Simulation summary

According to r2SCAN+rVV10, the band of the O-H stretch of OH bonded to Si (2 modes per cell) at the reacting site before the step Hf-O-H* + ZrCl4 → Hf-O-ZrCl3* + HCl (earlier: HfCl4 binds at O-H and loses Cl as HCl, then H2O replaces the grafted group's Cl with OH, releasing HCl (three times)) on Q³ α-cristobalite SiO₂(101) surface (4.9 SiOH nm⁻²) (1.6 nm² supercell) has a mean bond distance of the stretching bonds of 0.963 Å and an axial component of the bond's Cartesian interatomic force constant of 49.2 eV/Å².
According to rev-vdW-DF2, the band of the Si-H stretch of SiH bonded to four Si (one mode per cell) at the reacting site after the step SiH4(g) → SiH3* + H* (at an adatom and the nearest rest atom (bare Si and bare Si)) on clean Si(111)-2×2 with adatoms (1.5 nm² supercell) (remark: the product may have lower forms) has a mean bond distance of the stretching bonds of 1.511 Å.
At the DFT (PBEsol) level, the band of the symmetric N-H stretch of hydrogen-bonded NH2 bonded to Hf and Si (one mode per cell) at the reacting site before the step N-HfCl3* + NH3 → N-HfCl2(NH2)* + HCl (earlier: HfCl4 binds at N-H and loses Cl as HCl) on (0001) surface of β-Si₃N₄ bearing 6.0 NH₂ and 6.0 NH per square nanometer (1.5 nm² supercell) shows a mean bond distance of the stretching bonds of 1.033 Å.